{"compound": "Nb segregated at the Σ3 (112)[11̄0] symmetric tilt grain boundary in fcc Ir", "system": "solute swapped for an Ir atom 0.5 Å from the plane of the boundary, one per 0.72 nm² of boundary area", "method": "DFT-r2SCAN", "remark": "this method missed its lab check", "segregation energy relative to a substitutional site in bulk Ir (negative = favorable segregation) [eV]": 0.27}
{"compound": "inward diffusion of C at the Si-terminated C49-TiSi2(021) surface", "system": "axes a < c < b, 1.2 C atoms/nm², from its most stable site up to 2.37 Å deep to that 2.37 to 4.73 Å deep", "method": "rev-vdW-DF2", "remark": "not checked against measurements; the real surface would probably be partly covered by its own adatoms; a lower route may have been missed; not the effective barrier, as the route passes a lower minimum that would trap the atom", "E_TS − E_IS without zero-point energy [eV]": 2.63}